Calculated properties

| Crystal | Space group | Case | Functional | Remark | Result | observed |
|---|---|---|---|---|---|---|
| CdRh<sub>5</sub> | P4/mmm | uniaxial strain ∥ [110]: +2.4% | HSEsol | - | electronic DOS in a window of about ±0.2 eV centered on the Fermi energy 0.869 states/eV per atom; strain energy 6.401 meV per atom; σ<sub>uniaxial</sub> (tensile > 0) 6.247 GPa | - |
| MgPt<sub>4</sub>Y | F-43m | at the lattice parameters of MgYNi<sub>4</sub> | HSEsol | - | electronic DOS in a window of about ±0.2 eV centered on the Fermi energy 0.308 states/eV per atom | - |
| CoSn2 | Fm-3m | -0.5% biaxial strain in the (001) plane | optB88-vdW | - | electronic DOS in a window of about ±0.2 eV centered on the Fermi energy 0.658 states/eV per atom; average Fermi velocity 4.962 10⁵ m/s; strain energy 0.435 meV per atom; mean in-plane stress (negative in compression) -0.751 GPa | - |
| Cu<sub>2</sub>LiSi | Fm-3m | under 5 GPa pressure | DFT-LDA | - | electronic DOS in a window of about ±0.2 eV centered on the Fermi energy 0.207 states/eV per atom; average Fermi velocity 11.10 10⁵ m/s | - |
| L12 NiPt<sub>3</sub> | Pm-3m | - | r²SCAN | doubtful | electronic DOS in a window of about ±0.2 eV centered on the Fermi energy 1.327 states/eV per atom; average Fermi velocity 3.227 10⁵ m/s; DOS spin polarization near E<sub>F</sub> -47.57 % | - |
| Ca2MgPd2 | Immm | +1.6% biaxial strain in the (001) plane | r²SCAN | - | electronic DOS in a window of about ±0.2 eV centered on the Fermi energy 0.404 states/eV per atom; strain energy 4.108 meV per atom; mean in-plane stress (negative in compression) 1.774 GPa | - |
| Ga<sub>4</sub>Ti<sub>2</sub>Zr | I4/mmm | - | DFT-LDA | - | electronic DOS in a window of about ±0.2 eV centered on the Fermi energy 0.711 states/eV per atom | - |
| Al<sub>2</sub>GaZr | P4/mmm | at the lattice parameters of ZrZn<sub>2</sub>Ga | DFT-LDA | - | electronic DOS in a window of about ±0.2 eV centered on the Fermi energy 0.445 states/eV per atom; average Fermi velocity 7.210 10⁵ m/s | - |
| LaScZn4 | P6/mmm | - | r²SCAN | - | electronic DOS in a window of about ±0.2 eV centered on the Fermi energy 0.688 states/eV per atom; direction-averaged Drude plasma frequency 3.645 eV; free-carrier plasma energy in the ab plane 3.847 eV; free-carrier plasma energy in the c direction 3.204 eV; ⟨ρλ⟩ (orientational average) 16.84 10⁻¹⁶ Ω m²; ab-plane ρ × λ 16.06 10⁻¹⁶ Ω m² | - |
| Pt<sub>2</sub>S<sub>2</sub>Te<sub>4</sub>Zr | P3m1 | under 1.5 GPa pressure | vdW-DF3-opt1 | - | electronic DOS in a window of about ±0.2 eV centered on the Fermi energy 0.385 states/eV per atom | - |
| AgBa<sub>2</sub>Mg<sub>3</sub> | R-3m | - | rev-vdW-DF2 | - | electronic DOS in a window of about ±0.2 eV centered on the Fermi energy 0.879 states/eV per atom | - |
| AgMoZn<sub>2</sub> | P4/mmm | - | mBEEF | - | electronic DOS in a window of about ±0.2 eV centered on the Fermi energy 0.317 states/eV per atom; average Fermi velocity 7.437 10⁵ m/s | - |
| Au<sub>3</sub>Cu | I4/mmm | (100) plane strained biaxially by +1.2% | GGA-PBEsol | - | electronic DOS in a window of about ±0.2 eV centered on the Fermi energy 0.269 states/eV per atom; average Fermi velocity 11.25 10⁵ m/s; strain energy 0.214 meV per atom; mean in-plane stress (negative in compression) 0.327 GPa | - |
| FeTe | P6<sub>3</sub>/mmc | at the lattice parameters of PdTe | r2SCAN-L | - | electronic DOS in a window of about ±0.2 eV centered on the Fermi energy 1.943 states/eV per atom; average Fermi velocity 1.719 10⁵ m/s; DOS spin polarization near E<sub>F</sub> -66.98 %; maximum site-projected spin moment 2.891 μB | unstrained FeTe (P4/nmm): ordered moment = 2.3 μB (for Fe, approximate) |
| NaMgLa2 | Pmm2 | - | DFT-LDA | - | electronic DOS in a window of about ±0.2 eV centered on the Fermi energy 0.915 states/eV per atom; average Fermi velocity 3.838 10⁵ m/s | - |
| In<sub>2</sub>Ni | Fm-3m | - | WC | - | electronic DOS in a window of about ±0.2 eV centered on the Fermi energy 0.453 states/eV per atom; average Fermi velocity 9.457 10⁵ m/s | - |
| Ir<sub>6</sub>WZr | P4/mmm | - | mBEEF | - | electronic DOS in a window of about ±0.2 eV centered on the Fermi energy 0.352 states/eV per atom | - |
| BIr<sub>2</sub>LaZn<sub>2</sub> | P4/mmm | - | LAK | - | electronic DOS in a window of about ±0.2 eV centered on the Fermi energy 0.221 states/eV per atom | - |
| AgRh<sub>2</sub>Y<sub>3</sub> | P4/mmm | (001) plane strained biaxially by +0.75% | HSE | doubtful | electronic DOS in a window of about ±0.2 eV centered on the Fermi energy 0.713 states/eV per atom; strain energy 1.323 meV per atom | - |
| Hg<sub>2</sub>MgO<sub>3</sub> | P-3m1 | at the lattice parameters of MgCd<sub>2</sub>O<sub>3</sub> | WC | - | electronic DOS in a window of about ±0.2 eV centered on the Fermi energy 0.202 states/eV per atom | - |
| CaSc2In3 | P4/mmm | - | HISS | - | electronic DOS in a window of about ±0.2 eV centered on the Fermi energy 0.461 states/eV per atom | - |
| Ag<sub>3</sub>TaZn<sub>2</sub> | P4/mmm | - | DFT-LDA | - | electronic DOS in a window of about ±0.2 eV centered on the Fermi energy 0.408 states/eV per atom | - |
| Heusler HfPd<sub>2</sub>Sn | Fm-3m | - | DFT-LDA | - | electronic DOS in a window of about ±0.2 eV centered on the Fermi energy 0.397 states/eV per atom; average Fermi velocity 5.290 10⁵ m/s | - |
| FrH<sub>2</sub>Pt | Cmcm | - | OFR2 | doubtful: the k-mesh, or the interpolation on it, may be too coarse | electronic DOS in a window of about ±0.2 eV centered on the Fermi energy 0.148 states/eV per atom | - |